Simulation summary

Formula & Symmetry & System & Functional & Remark & A_iso(¹⁷⁷Hf) [MHz] & Axial part (A∥ − A_iso)/2 of the ¹⁷⁷Hf hyperfine tensor [MHz] \\
\hline
HfO2 & Pca21 & Zr on Hf's site next to a vacancy of O, charge +1, spin 1/2, on the O site with 3 Hf at a mean 2.10 Å, about C1 symmetry, nucleus: Hf with 7 O at 2.04 to 2.26 Å, 6.43 Å from the atom with the most spin & DD-PBE0 on HSE06 geometries & the electron may be partly the host's own; the isotropic part lacks core polarization & 15.6 & 0.56 \\